Formula & Space group & System & Theory & Remark & Result \\
\hline
Ti2NbZn & I4/mmm & - & r2SCAN+SOC & - & density of states within about 0.2 eV of the Fermi energy 1.000 states/eV per atom; average vF 2.908 10⁵ m/s \\
Mg-Bi compound MgBi2 & C2/m, No. 12 & (1 0 0) surface plane, slab thickness = 10.2 Å & DFT-HSE06 & - & density of states within about 0.2 eV of the Fermi energy 0.439 states/eV per atom \\
(1 0 0)-oriented CN2O3Ti6 surface & C2/m, No. 12 & slab thickness = 6.4 Å & DFT-r2SCAN & - & density of states within about 0.2 eV of the Fermi energy 0.503 states/eV per atom \\
ScVB4 & - & (11-20) film, about 8 Å thick, with Lu for the outermost Sc & MS1 & - & density of states within about 0.2 eV of the Fermi energy 0.308 states/eV per atom \\
Nb-Mo compound NbMo8 & I4/mmm, No. 139 & (1 1 0) surface plane, slab thickness = 6.7 Å & DFT-r2SCAN & - & density of states within about 0.2 eV of the Fermi energy 0.962 states/eV per atom \\
(1 0 0)-oriented Ag5SSe2 surface & Imm2, No. 44 & slab thickness = 8.8 Å & DFT-r2SCAN & - & density of states within about 0.2 eV of the Fermi energy 0.441 states/eV per atom \\
Hf-Pt-Zn compound Hf5PtZn4 & P4/mmm, No. 123 & (1 0 1) surface plane, slab thickness = 6.5 Å & DFT (LDA) & - & density of states within about 0.2 eV of the Fermi energy 1.013 states/eV per atom \\
(11-20)-oriented AsNTi2 surface & R3m, No. 160 & slab thickness = 6.3 Å & DFT-PBEsol & - & density of states within about 0.2 eV of the Fermi energy 0.575 states/eV per atom \\
α-Cu4Ti & - & - & DFT (LDA) & - & density of states within about 0.2 eV of the Fermi energy 0.525 states/eV per atom \\
Hf-Ir-Co-Al compound HfIrCoAl & F-43m, No. 216 & (1 1 0) surface plane, slab thickness = 8.7 Å & optB86b-vdW & - & density of states within about 0.2 eV of the Fermi energy 0.607 states/eV per atom; max. atomic spin moment ms 0.038 μB \\
Hf-Zn-Ga compound Hf2Zn2Ga & Cmmm, No. 65 & - & DFT-HSE06 & - & density of states within about 0.2 eV of the Fermi energy 0.322 states/eV per atom \\
Co2ZnGe & P4/mmm & - & DFT-HSE06 & - & density of states within about 0.2 eV of the Fermi energy 0.383 states/eV per atom; average vF 2.659 10⁵ m/s \\
gold copper tin antimonide (Au2Cu2SnSb) & I4mm, No. 107 & (1 0 0) surface plane, slab thickness = 8.3 Å & DFT-PBEsol & doubtful & density of states within about 0.2 eV of the Fermi energy 0.341 states/eV per atom \\
lanthanum gold gallium silicide (LaAu2GaSi) & P4/nmm, No. 129 & - & r2SCAN+D3(BJ) & - & density of states within about 0.2 eV of the Fermi energy 0.342 states/eV per atom \\
NiAlNO & P4/nmm & (101) surface, 6.3 Å film & DFT-r2SCAN & - & density of states within about 0.2 eV of the Fermi energy 0.269 states/eV per atom \\
hafnium tantalum carbide (HfTaC2) & P4/nmm, No. 129 & (1 0 1) surface plane, slab thickness = 9.0 Å & DFT-PBEsol & - & density of states within about 0.2 eV of the Fermi energy 0.235 states/eV per atom \\
YScIr & P-62m & (10-10) surface, 6.1 Å film & r2SCAN+SOC & - & density of states within about 0.2 eV of the Fermi energy 1.100 states/eV per atom \\
barium lanthanum palladium phosphide (BaLaPd2P2) & P-3m1, No. 164 & - & r2SCAN-L & - & density of states within about 0.2 eV of the Fermi energy 0.259 states/eV per atom \\
Ti2VMo2 & - & (0001) film, about 14 Å thick (on the ordered crystal's own axes) & DFT-r2SCAN & - & density of states within about 0.2 eV of the Fermi energy 1.177 states/eV per atom \\
Ti-V-Pt compound TiV4Pt5 & P4/mmm, No. 123 & (1 1 0) surface plane, slab thickness = 7.6 Å & r2SCAN+SOC & - & density of states within about 0.2 eV of the Fermi energy 1.176 states/eV per atom \\
strontium iridium germanide (SrIrGe3) & I4mm, No. 107 & (1 0 0) surface plane, slab thickness = 8.9 Å & DFT-PBEsol & - & density of states within about 0.2 eV of the Fermi energy 0.480 states/eV per atom \\
Ir-Co-Pt compound Ir2CoPt & R3m, No. 160 & (11-20) surface plane, slab thickness = 6.7 Å & HISS & - & density of states within about 0.2 eV of the Fermi energy 0.352 states/eV per atom; spin polarisation near the Fermi level 11.88 %; max. atomic spin moment ms 2.500 μB \\
hafnium silver germanide (HfAgGe2) & P4/nmm, No. 129 & (1 0 0) surface plane, slab thickness = 9.6 Å & DFT-r2SCAN & - & density of states within about 0.2 eV of the Fermi energy 0.554 states/eV per atom \\
Pt-Ni compound PtNi2 & C2/m, No. 12 & - & DFT-r2SCAN & - & density of states within about 0.2 eV of the Fermi energy 1.169 states/eV per atom; spin polarisation near the Fermi level -73.15 %; max. atomic spin moment ms 0.899 μB \\
Ti-Fe-Ir compound Ti2FeIr & P4/mmm, No. 123 & (1 1 0) surface plane, slab thickness = 4.2 Å & DFT-PBEsol & - & density of states within about 0.2 eV of the Fermi energy 0.861 states/eV per atom; max. atomic spin moment ms 0.000 μB \\
Ba-Ca compound Ba3Ca & - & slab cut parallel to the (110) plane, thickness ~14 Å, Sr replacing the outermost Ba atoms & DFT-PBEsol & - & density of states within about 0.2 eV of the Fermi energy 1.304 states/eV per atom \\
PtAu8 & I4/mmm & (001) surface, 6.1 Å film & DFT-r2SCAN & doubtful & density of states within about 0.2 eV of the Fermi energy 0.292 states/eV per atom \\
Ni-Ag-Sn compound Ni2AgSn & Ama2, No. 40 & - & DFT (LDA) & - & density of states within about 0.2 eV of the Fermi energy 0.666 states/eV per atom \\
SrAu6Si & R-3m & (10-10) surface, 5.8 Å film & DFT-r2SCAN & doubtful & density of states within about 0.2 eV of the Fermi energy 0.363 states/eV per atom \\
ScHfNi & Pnma & (001) surface, 15.3 Å film & DFT-PBEsol & - & density of states within about 0.2 eV of the Fermi energy 0.941 states/eV per atom \\
Mn-Ag-Zn compound MnAgZn & P4/nmm, No. 129 & - & r2SCAN+rVV10 & - & density of states within about 0.2 eV of the Fermi energy 0.533 states/eV per atom \\
Ta-Mo compound Ta2Mo5 & R-3m, No. 166 & (10-11) surface plane, slab thickness = 11.4 Å & DFT-r2SCAN & - & density of states within about 0.2 eV of the Fermi energy 0.723 states/eV per atom \\